DFT results

We ran PBEsol ΔSCF on r2SCAN+rVV10 geometries on a Cl atom (bonded to Hf of the surface; accepting an H bond from O) of reacted SiMeCl3 (split into CH3Cl2Si (on Hf and O) and Cl (on Hf)) on hydroxylated monoclinic HfO2(-111), with 2.3 terminal OH and 2.3 bridging OH per nm² (coverage 0.76 per nm²) (remark: its lab check passed, but had no case like this; other products may be lower) and found that its Cl 2p3/2 binding energy (referenced to the vacuum level of the adsorbate-free surface, calibrated to one measured line) is 202.95 eV. When a Cl atom (bonded to 3 Ta of the surface; one of 5 alike) of reacted Si2Cl6 (split into ClSi (on Ta), 5 × Cl (on Ta) and Si (on Ta)) on bare (110)-oriented tantalum surface (coverage 0.81 × 10¹⁴ cm⁻²) is calculated with PBEsol ΔSCF on r2SCAN+rVV10 geometries (remark: its lab check passed, but had no case like this; other products may be lower), the Cl 2p3/2 binding energy (referenced to the Fermi level, calibrated to one measured line) is 199.57 eV.